- Ti₂V₂CN in C2/m, monoclinic, under biaxial strain of +1% in the (001) plane: r2SCAN lattice parameter a 9.183 Å, unit cell dimension b 6.913 Å, length of lattice vector c 5.992 Å, calculated density 5.213 g/cm3, average nearest-neighbor distance 2.029 Å, shortest center-to-vertex distance in the N coordination polyhedron 2.002 Å
- CoFe in R-3m, rhombohedral: PBE lattice parameter a 2.532 Å, length of lattice vector c 12.26 Å, calculated density 8.398 g/cm3, average nearest-neighbor distance 2.512 Å, shortest Co nearest-neighbor distance 2.512 Å; vs observed: CoFe (wairauite, Pm-3m): density 8.2 g/cm³